Simulation summary

r2SCAN+rVV10 run on Cd3ZnTe4 (I-42m) finished: density = 5.77 g/cm³, energy above competing phases = 4 meV/atom, cohesive energy = 2.48 eV/atom
r2SCAN meta-GGA run on Zr2O (Imma) finished: density = 6.85 g/cm³, cohesive energy = 6.66 eV/atom, states at Fermi level = 0.252 per eV per atom
r2SCAN meta-GGA run on W5Si3-type Cr5Si3 finished: density = 5.86 g/cm³, energy above competing phases = 26 meV/atom, cohesive energy = 4.12 eV/atom, states at Fermi level = 0.53 per eV per atom [observed: density 5.9 g/cm³ (X-ray)]
r2SCAN+rVV10 run on LiCuAl2Se4 (P222_1) finished: density = 4.16 g/cm³, energy above competing phases = 5 meV/atom, cohesive energy = 3.99 eV/atom
HSEsol run on NaCu15Zn8Sn8OTe7Se24 (P1) finished: density = 5.71 g/cm³, energy above competing phases = 36 meV/atom
r2SCAN+D4 run on Ta5SeS2 (P4/nmm) finished: density = 12.05 g/cm³, energy above competing phases = 86 meV/atom, states at Fermi level = 0.47 per eV per atom
r2SCAN meta-GGA run on YCoWO6 (Pna2_1) finished: density = 7.17 g/cm³, energy above competing phases = 28 meV/atom, cohesive energy = 6.29 eV/atom
r2SCAN meta-GGA run on Ni6Hg2Cd2Zn3Al2 (I4/mmm) finished: density = 9.51 g/cm³, energy above competing phases = 37 meV/atom, cohesive energy = 3.10 eV/atom, states at Fermi level = 0.42 per eV per atom
r2SCAN+rVV10 run on ZnGaSnAs3 (Imm2) finished: density = 5.47 g/cm³, energy above competing phases = 41 meV/atom, cohesive energy = 3.17 eV/atom
r2SCAN+U run on Bi2Mg8O11 (C2) finished: density = 5.53 g/cm³, energy above competing phases = 30 meV/atom
r2SCAN meta-GGA run on LiZr2Ge2PS (P4/nmm) finished: density = 5.56 g/cm³, energy above competing phases = 98 meV/atom, cohesive energy = 4.95 eV/atom, states at Fermi level = 0.17 per eV per atom
r2SCAN meta-GGA run on 8H-SiC (P63mc) finished: density = 3.22 g/cm³, energy above competing phases = -297 meV/atom, cohesive energy = 6.44 eV/atom [observed: SiC (phase not stated): density 3.2 g/cm³ (fiber), cohesive energy 6.15 eV per atom]
r2SCAN meta-GGA run on Co8Al7 (P-3m1) finished: density = 6.46 g/cm³, energy above competing phases = 16 meV/atom, cohesive energy = 4.68 eV/atom, states at Fermi level = 0.29 per eV per atom
r2SCAN meta-GGA run on TiAg3 (I4/mmm), without spin polarization finished: density = 9.11 g/cm³, cohesive energy = 3.19 eV/atom, states at Fermi level = 0.911 per eV per atom
HSE06 hybrid DFT run on CuGa7Al7BiAs16 (C2) finished: density = 4.78 g/cm³
r2SCAN+rVV10 run on CsAgTeSe2 (C2/m) finished: density = 5.55 g/cm³, energy above competing phases = 21 meV/atom, cohesive energy = 2.93 eV/atom
r2SCAN meta-GGA run on Cs2Li2ZrS4 (P42/mcm) finished: density = 3.17 g/cm³, energy above competing phases = 46 meV/atom, cohesive energy = 4.08 eV/atom
r2SCAN meta-GGA run on ScZrHg2B3 (P-3m1) finished: density = 9.30 g/cm³, cohesive energy = 4.87 eV/atom, states at Fermi level = 0.276 per eV per atom
r2SCAN meta-GGA run on LiMgAlS3 (Cc) finished: density = 2.05 g/cm³, energy above competing phases = 22 meV/atom, cohesive energy = 4.14 eV/atom
r2SCAN meta-GGA run on Hf3Au2N2 (R-3m) finished: density = 15.08 g/cm³, energy above competing phases = 130 meV/atom, cohesive energy = 6.29 eV/atom, states at Fermi level = 0.40 per eV per atom
r2SCAN meta-GGA run on K2MgSi (P6_3/mmc) finished: density = 1.68 g/cm³, cohesive energy = 2.00 eV/atom, states at Fermi level = 0.006 per eV per atom
r2SCAN+rVV10 run on Sr3Bi4O9 (P3) finished: density = 7.47 g/cm³, energy above competing phases = 134 meV/atom, cohesive energy = 4.50 eV/atom
r2SCAN meta-GGA run on Pd6PtAu2Hg9 (Cmmm) finished: density = 15.60 g/cm³, energy above competing phases = 72 meV/atom, cohesive energy = 2.42 eV/atom, states at Fermi level = 0.29 per eV per atom
r2SCAN meta-GGA run on Ti3Ta4Ni19Te2 (P-4m2) finished: density = 9.77 g/cm³, energy above competing phases = 53 meV/atom, cohesive energy = 5.33 eV/atom, states at Fermi level = 0.43 per eV per atom